Simulation summary

DFT-r2SCAN run on non-crystalline In-Ga oxide of metal composition In:Ga = 3:1, In atom (bonded to 6 O; 3.54 Å from the defect) at an O vacancy holding one H (charge +1; as H on metal; the missing O was bonded to 3 In and 1 Ga; nearest metals Ga at 2.0 Å, In at 2.1 Å, In at 2.2 Å, In at 2.4 Å and In at 3.6 Å) (remark: such values missed their lab check, which had only other elements; a learned potential made the glass; the sign means little, as η is near 1) finished: C_Q (e²qQ/h) of ¹¹⁵In = 212 MHz, η_Q = 0.92